formula & symmetry & case & theory & remark & band gap at the r2SCAN maximum stress [eV] \\
\hline
Si & Fd-3m & under a constant hydrostatic pressure of 8 GPa, in shear on (111) along [11-2], other stresses relaxed, stress and strain counted from the hydrostatic state & HSE06 on r2SCAN geometries & on a coarse k-mesh that may miss the band edges & 0.00 \\